{"compound": "Ga₂B₄As₃Sb₃", "space_group": "#156", "system": "ε_biax = +1% in the (0001) plane", "method": "DFT-HSE06", "computed smallest direct gap [eV]": 0.803, "energy relative to the unstrained cell [meV/atom]": 2.664, "mean in-plane stress, positive in tension [GPa]": 2.232}
{"compound": "SrCaHf2N4", "space_group": "P4mm", "method": "r2SCAN0", "computed smallest direct gap [eV]": 3.768}
{"compound": "SO3", "space_group": "P21/c", "system": "+3% biaxial strain in the (010) plane", "method": "PBE0-1/3", "computed smallest direct gap [eV]": 9.328}
{"compound": "Si₅C₃", "space_group": "#121", "method": "AM05", "remark": "doubtful: the gap is so narrow that the bands may be crossed or inverted", "computed smallest direct gap [eV]": 0.118}
{"compound": "AuAlSe₂", "space_group": "#166", "system": "same cell size and shape as AuAlS₂", "method": "HSE03+SOC", "computed smallest direct gap [eV]": 2.519}
{"compound": "Sr₂ZnPBi", "space_group": "#11", "method": "DFT-r2SCAN", "computed smallest direct gap [eV]": 0.683}
{"compound": "ordered In₀.₅Al₀.₅As₀.₂₅Sb₀.₇₅", "space_group": "#25", "method": "GW (G₀W₀@PBEsol)", "computed smallest direct gap [eV]": 0.822}
{"compound": "Cs₄TlBr₅", "space_group": "#79", "system": "ε_biax = +1% in the (001) plane", "method": "HLE16", "computed smallest direct gap [eV]": 5.396}